Calculated properties

SnCSi [No. 156], neutral Sn_Si (3-fold site), supercell size: 24 atoms, reference: pure elements by DFT (PBEsol) => defect formation energy 1.22 eV
AgAl3(0 1 0) [No. 12], film thickness 4.4 Å by PBE+D3(BJ) => density of states within about 0.2 eV of the Fermi level 0.332 states/eV per atom